First-principles data

## ZrCu2Au in Fm-3m
PBE+SOC results
N(E) within ~0.2 eV of E_F: 0.598 states/eV per atom
average v_F: 4.306 10⁵ m/s